{"compound": "K3LaTb2S6", "space_group": "#12", "method": "CAM-B3LYP", "remark": "doubtful: it includes the strain energy of another functional's geometry", "mixing enthalpy with respect to R-3m KTbS2 and R-3m KLaS2 [meV atom⁻¹]": 5.147}